Simulation summary

r2SCAN gives ThCoSb in F4̄3m, cubic a density ρ of 9.98 g/cm^3, an energy relative to competing phases of 46 meV per atom and a cohesion energy of 5.09 eV/atom.

r2SCAN predicts that Zn(OH)₂·H₂O in P31c, trigonal has a density ρ of 2.22 g/cm^3 and an energy relative to competing phases of 40 meV per atom.